Simulation summary

r2SCAN meta-GGA run on V2AlC (space group P63/mmc), Be on C's site (remark: not checked against measurements) finished: heat of solution of beryllium (references: bulk Be, diamond-phase carbon) = 3.29 eV
optB86b-vdW on r2SCAN geometries run on rhodium aluminide (space group Pm-3m), nickel atom occupying an aluminum lattice site, rich limits set by the pure elements or spontaneous vacancies, ignoring other compounds (remark: not checked against measurements) finished: heat of solution of bulk nickel at the Rh-rich limit = -0.43 eV, heat of solution of bulk nickel at the Al-rich limit = 1.30 eV
r2SCAN meta-GGA run on NbB2 (space group P6/mmm), Bi on Nb's site (remark: not checked against measurements; the ideal crystal is unstable in this method) finished: heat of solution of bismuth (references: bulk Bi and bulk Nb) = 8.88 eV
RPBE on r2SCAN geometries run on molybdenum monocarbide (space group P-6m2), indium atom occupying a carbon lattice site, rich limits set by the pure elements or spontaneous vacancies, ignoring other compounds (remark: not checked against measurements) finished: heat of solution of bulk indium at the Mo-rich limit = 8.83 eV, heat of solution of bulk indium at the C-rich limit = 9.20 eV
r2SCAN+rVV10 on rescaled r2SCAN geometries run on platinum (space group Fm-3m), bound vacancy–bromine pair, Br next to 12 Pt, including the vacancy's formation, Br taken from Br2 gas (remark: not checked against measurements; run without spin, though r2SCAN would give the crystal moments) finished: heat of solution without zero-point correction = 2.72 eV, heat of solution with the ZPE correction calculated in r2SCAN = 2.73 eV
r2SCAN+rVV10 on rescaled r2SCAN geometries run on PtAl2 (space group Fm-3m), interstitial P, most stable site, P takes a site of Pt and pushes that atom out, P next to 8 Al, host Pt displaced off the lattice sites, P taken from PH3 with release of H2 (remark: not checked against measurements; the lowest interstitial has a host atom off its site, which may take a high barrier to reach; in the undisturbed crystal it would dissolve less, bind to vacancies much more strongly and perhaps move faster) finished: heat of solution without zero-point correction = -0.18 eV, heat of solution with the ZPE correction calculated in r2SCAN = -0.38 eV
HSE06 on r2SCAN geometries run on Mo atom dissolved interstitially in amorphous Sc2O3, charge +3, Fermi level at mid-gap, mean over cells' lowest sites (remark: not checked against measurements; a learned potential made the glass) finished: E_sol (ref. free Mo atom) = -6.13 eV
r2SCAN meta-GGA run on niobium trialuminide (space group I4/mmm), ruthenium atom occupying a niobium lattice site, rich limits set by the pure elements or spontaneous vacancies, ignoring other compounds (remark: not checked against measurements) finished: heat of solution of bulk ruthenium at the Nb-rich limit = 0.67 eV, heat of solution of bulk ruthenium at the Al-rich limit = -1.25 eV
RPBE on r2SCAN geometries run on tungsten semicarbide (space group P-31m), gold atom occupying a carbon lattice site, the lowest of the inequivalent sites (remark: not checked against measurements) finished: heat of solution of gold (references: bulk Au, diamond-phase carbon) = 5.99 eV
optB86b-vdW on r2SCAN geometries run on titanium monocarbide (space group Fm-3m), interstitial osmium (remark: not checked against measurements) finished: dissolution energy of Os, referenced to bulk Os = 8.76 eV
PBEsol on r2SCAN geometries run on RhSi (space group Pnma), interstitial Ge (remark: not checked against measurements; it pushes an atom of Si off its site) finished: dissolution energy of Ge, referenced to bulk Ge = 2.94 eV
DD-PBE0 on r2SCAN geometries run on Co atom dissolved interstitially in amorphous AlN, charge +1, Fermi level at mid-gap, mean over cells' lowest sites (remark: not checked against measurements; a learned potential made the glass) finished: E_sol (ref. free Co atom) = -2.65 eV
RPBE on r2SCAN geometries run on titanium monosilicide (space group Pnma), iridium atom occupying a titanium lattice site (remark: not checked against measurements) finished: heat of solution of iridium (references: bulk Ir and bulk Ti) = 1.68 eV
r2SCAN+rVV10 on r2SCAN geometries run on Rh atom dissolved interstitially in amorphous GeO2, charge +3, Fermi level at mid-gap, mean over cells' lowest sites (remark: not checked against measurements; a learned potential made the glass) finished: heat of solution relative to bulk Rh = 4.01 eV, E_sol (ref. free Rh atom) = -1.78 eV
optB86b-vdW on r2SCAN geometries run on IrSi (space group Pnma), Y on Si's site, rich limits set by the pure elements or spontaneous vacancies, ignoring other compounds (remark: not checked against measurements) finished: heat of solution of bulk yttrium at the Ir-rich limit = 0.16 eV, heat of solution of bulk yttrium at the Si-rich limit = 1.45 eV
optB86b-vdW on r2SCAN geometries run on niobium disilicide (space group P6222), molybdenum atom occupying a niobium lattice site (remark: not checked against measurements) finished: heat of solution of molybdenum (references: bulk Mo and bulk Nb) = 0.40 eV
rev-vdW-DF2 on r2SCAN+rVV10 geometries run on La2Si2O7 in the amorphous state, one H2O molecule, at one cell's lowest site, centred 2.52 Å from the nearest atom of the undisturbed glass, closest contact H to O 1.66 Å (remark: not checked against measurements; a learned potential made the glass; for the intact gas, which may also react with the glass) finished: incorporation energy relative to the isolated gas species (negative if bound) = -0.92 eV
RPBE on r2SCAN geometries run on tantalum mononitride (space group P-62m), germanium atom occupying a nitrogen lattice site, rich limits set by the pure elements or spontaneous vacancies, ignoring other compounds (remark: not checked against measurements; may not be converged with the cell's size) finished: heat of solution of bulk germanium at the Ta-rich limit = 4.46 eV, heat of solution of bulk germanium at the N-rich limit = 6.43 eV
r2SCAN meta-GGA run on dititanium nitride (space group P42/mnm), interstitial bromine, most stable site, Br next to 8 Ti and 4 N, Br taken from HBr with release of H2 (remark: not checked against measurements) finished: heat of solution without zero-point correction = 4.42 eV, zero-point-corrected energy of solution ΔE_sol = 4.43 eV
PBEsol on r2SCAN geometries run on titanium mononitride (space group Fm-3m), yttrium atom occupying a titanium lattice site (remark: not checked against measurements) finished: heat of solution of yttrium (references: bulk Y and bulk Ti) = 1.67 eV
r2SCAN+rVV10 on r2SCAN geometries run on an extra Ir atom in hydrogenated amorphous silicon carbide (SiC:H) with 42% H, charge +1, Fermi level at mid-gap, mean over cells' lowest sites (remark: not checked against measurements; the glass is a bond-switching model) finished: heat of solution relative to bulk Ir = 1.68 eV, E_sol (ref. free Ir atom) = -5.89 eV
PBEsol on r2SCAN geometries run on Ti2AlN (space group P63/mmc), cadmium atom occupying an aluminum lattice site (remark: not checked against measurements) finished: heat of solution of cadmium (references: bulk Cd and bulk Al) = 0.84 eV
PBEsol on r2SCAN geometries run on molybdenum phosphide (space group P-6m2), germanium atom occupying a phosphorus lattice site (remark: not checked against measurements) finished: heat of solution of germanium (references: bulk Ge and bulk P) = 1.29 eV
r2SCAN+rVV10 on r2SCAN geometries run on Ag atom dissolved interstitially in amorphous HfO2, charge 0, mean over cells' lowest sites (remark: not checked against measurements; a learned potential made the glass; an electronic state is unsure; the glass settled further in some cells) finished: heat of solution relative to bulk Ag = 2.23 eV, E_sol (ref. free Ag atom) = -0.94 eV